DFT results

formula, system, method, Si–Cl distance (bond formed in the reaction) [Å], Mayer bond order (MBO) of the Si–Cl bond created during the reaction
transition state for the gas-phase ligand-exchange reaction IrCl(CO)₃ + Si₂H₆ → IrH(CO)₃ + SiH₃SiH₂Cl, step 1 of 2 on the singlet surface, ωB97X-D3(BJ), 3.11, 0.03